DFT results

At the PBEsol on HSE06 geometries level, manganese at the indium position (MnIn) in InP (charge -1, spin 5/2, about Td symmetry, nucleus: In with 4 P at 2.55 to 2.56 Å, 7.22 Å from the atom with the most spin, mean of 12 alike) shows a Voronoi atomic spin population ρ of 0.000 electrons.

At the r2SCAN on HSE06 geometries level, the hydrogen-titanium pair (H_i–Ti_Mg) in MgO (charge 0, spin 1/2, about Cs symmetry, nucleus: O with 5 Mg at 2.00 to 2.25 Å, 1 H at 2.01 Å and 1 Ti at 2.18 Å, 2.18 Å from the atom with the most spin) shows a Voronoi atomic spin population ρ of 0.025 electrons.

At the PBEsol on HSE06 geometries level, Ca on Hf's site next to F on O's site in monoclinic HfO2 (P21/c) (charge 0, spin 1/2, on the O site with 3 Hf at a mean 2.08 Å, about C1 symmetry, nucleus: Hf with 7 O at 2.04 to 2.26 Å, 4.01 Å from the atom with the most spin) (remark: this charge is never the stable one) shows a Voronoi atomic spin population ρ of 0.007 electrons.

According to HSE06, molybdenum at the aluminum position (MoAl) in AlN (charge 0, spin 1/2, about Cs symmetry, nucleus: Mo with 5 N at 1.98 to 2.63 Å, part of the defect and with the most spin) (remark: the ground state is unsure) has a Voronoi atomic spin population ρ of 0.793 electrons, a s-projected spin magnetization within the atom's PAW sphere of 0.003 electrons, a net p-electron spin within the atom's projector augmented-wave sphere of -0.003 electrons and an integrated d spin density inside the atomic PAW sphere of 0.689 electrons.